Simulation summary

| Compound | Symmetry | Theory | Result |
|---|---|---|---|
| WLaBa₂O₆ | P2₁/c | r2SCAN+U | bulk modulus 129 GPa |
| V₂SnCaO₈ | C2/m | r²SCAN | bulk over shear modulus 1.72; longitudinal sound speed 5.59 km/s; transverse sound speed 3.20 km/s; mean sound speed 3.55 km/s; Debye temperature 438 K; minimum lattice thermal conductivity 1.1 W/(m K) |
| Zr₃MnSe₆ | R3̄ | r²SCAN | mean Bader charge (Mn) 1.09 e; mean Bader charge (Zr) 1.88 e; mean Bader charge (Se) -1.12 e |
| MnAu2(CN)8·8H2O | P-1 | r2SCAN+rVV10 | nearest neighbours (O–H) 0.97 Å; nearest neighbours (C–N) 1.15 Å; nearest neighbours (Au–C) 1.99 Å; nearest neighbours (Mn–O) 2.14 Å |